Calculated properties

* amorphous In3GaZn2O8 with an amorphous Al2O3 overlayer, O vacancy with added 2 H (charge +2; 6.0 Å into the amorphous In3GaZn2O8 from the interface; nearest its centre are In at 1.7 Å, O at 1.7 Å and In at 1.9 Å) in a stack: PBEsol on HSE06 geometries (remark: atoms' shifts narrowly missed their lab check; one small model of the interface; includes a wider rearrangement of the stack; the passivant doesn't stay bonded at the defect) initial-state In 3d binding-energy shift caused by the defect (mean over 2 atoms 4.3 Å from the defect's centre) 0.46 eV, initial-state In 3d binding-energy shift caused by the defect (one atom 4.6 Å from the defect's centre) 0.78 eV, initial-state Zn 2p binding-energy shift caused by the defect (one atom 4.6 Å from the defect's centre) 1.16 eV, initial-state O 1s binding-energy shift caused by the defect (one atom 4.9 Å from the defect's centre) 0.21 eV, initial-state Zn 2p binding-energy shift caused by the defect (one atom 5.3 Å from the defect's centre) 0.50 eV, initial-state O 1s binding-energy shift caused by the defect (one atom 5.4 Å from the defect's centre) 0.53 eV
* Al2O3 on In0.5Ga0.5As(001) with cation termination, Ga dangling bond (backed by two As and one O) (charge +1; 0.9 Å into the In0.5Ga0.5As from the interface; nearest its centre are Ga at 0.0 Å, O at 1.8 Å and As at 2.4 Å) in a stack: PBEsol on HSE06 geometries (remark: atoms' shifts narrowly missed their lab check; one small model of the interface; the alloy is an ordered stand-in) initial-state In 3d binding-energy shift caused by the defect (one atom 4.2 Å from the defect's centre) 0.16 eV, initial-state O 1s binding-energy shift caused by the defect (one atom 4.3 Å from the defect's centre) 0.23 eV, initial-state As 3d binding-energy shift caused by the defect (one atom 4.3 Å from the defect's centre) 0.19 eV, initial-state Ga 2p binding-energy shift caused by the defect (one atom 4.3 Å from the defect's centre) 0.26 eV